Computed values

We ran r2SCAN with HSE06 band edges on interstitial F in AgSbF6 in Ia-3 (in the growth that favours it most) (remark: further charges may be stable; From another starting structure this defect rearranged the whole cell, so a lower form exists, its energies are upper limits, and its levels may be wrong) and found that its formation energy for E_F in the middle of the band gap is 0.37 eV. We ran DFT (r2SCAN) on MnGaSe₃(100) surface in Pnma (outermost layer Se, subsurface Se and Mn) and found that its vertical relaxation of surface selenium (negative towards the centre of the slab) is 0.08 Å. We ran hybrid DFT (HSE06) on K₂Sn₂O₃(100) surface in I2₁3 (outermost layer K₄O₂, subsurface O, from the bulk band edges) (remark: The ionisation energy lies outside the usual range, so it may be wrong) and found that its conduction band minimum below the vacuum level is -0.14 eV. We ran r2SCAN with HSE06 band edges on Cl on O's site in TeSeO4 in Cc (site 4a at 0.5 0.25 0.82, in the growth that favours it most) and found that its defect formation energy at the valence band maximum (q = +1) is -0.38 eV, its defect formation energy at the valence band maximum (q = 0) is 2.11 eV and its defect formation energy at the valence band maximum (q = -1) is 4.07 eV.